According to r2SCAN+rVV10, a 5-atom Nb cluster on the bare MgO(100) surface (lowest-energy 3D or upright configuration) has a shortest intracluster Nb–Nb distance of 2.50 Å, a distance to the nearest surface O atom of 2.21 Å, a cluster charge by Bader (QTAIM) partitioning of -0.06 e, a total Hirshfeld spin moment of the cluster of 0.8 μ_B and an adhesion energy of the cluster to the support, without cluster relaxation energy (positive = attractive) of 4.67 eV.
At the DFT-PBEsol level, a 2-atom Nb cluster on the bare RuO2(110) surface (energetically lowest form found, including reactive binding to the surface) (remark: it reacts with the surface, and a lower structure may well be missing; the slab's magnetism may be an artefact) shows a shortest intracluster Nb–Nb distance of 3.35 Å, a distance to the nearest surface O atom of 1.80 Å, a cluster charge by Bader (QTAIM) partitioning of 4.89 e, a total Hirshfeld spin moment of the cluster of 0.0 μ_B and an adhesion energy of the cluster to the support, without cluster relaxation energy (positive = attractive) of 19.20 eV.